Calculations on NaCa4Nb3S12 (space group P21/c) (gap: HSE06, wavelength: 589, thickness: 500) with r²SCAN with independent particles and HSE06's gap, at 589 nm yield a refractive index n at 589 nm (below the direct band gap) of 2.40 and a birefringence at 589 nm (if below the direct band gap) of 0.155.
Calculations on ordered Sr0.5Ca0.5SiN2 (space group I-4) (gap: HSE06, wavelength: 589, thickness: 500) with r²SCAN with independent particles and HSE06's gap, at 589 nm yield a refractive index n at 589 nm (below the direct band gap) of 2.14 and a birefringence at 589 nm (if below the direct band gap) of 0.043.
With r²SCAN with independent particles and HSE06's gap, at 589 nm, we obtain for K6BaS4 (space group P42/nmc) (gap: HSE06, wavelength: 589, thickness: 500) a refractive index n at 589 nm (below the direct band gap) of 1.84 and a birefringence at 589 nm (if below the direct band gap) of 0.023.
Calculations on VLiO3 (space group R3c) (gap: own, wavelength: 589, thickness: 500) with r²SCAN+rVV10 with independent particles and r²SCAN+rVV10's gap, at 589 nm yield a refractive index n at 589 nm (below the direct band gap) of 2.85 and a birefringence at 589 nm (if below the direct band gap) of 0.492.
With r²SCAN+rVV10 with independent particles and HSE06's gap, at 589 nm, we obtain for CsSbS2 (space group C2/c) (gap: HSE06, wavelength: 589, thickness: 500) a refractive index n at 589 nm (below the direct band gap) of 2.41 and a birefringence at 589 nm (if below the direct band gap) of 0.700.
Calculations on T2-Al2MgC2 (space group P-3m1) (gap: HSE06, wavelength: 589, thickness: 500) with r²SCAN with independent particles and HSE06's gap, at 589 nm yield a refractive index n at 589 nm (below the direct band gap) of 2.76 and a birefringence at 589 nm (if below the direct band gap) of 0.251.
Calculations on HfZnN2 (space group P3m1) (gap: HSE06, wavelength: 589, thickness: 500) with r²SCAN with independent particles and HSE06's gap, at 589 nm yield a refractive index n at 589 nm (below the direct band gap) of 2.73 and a birefringence at 589 nm (if below the direct band gap) of 0.187.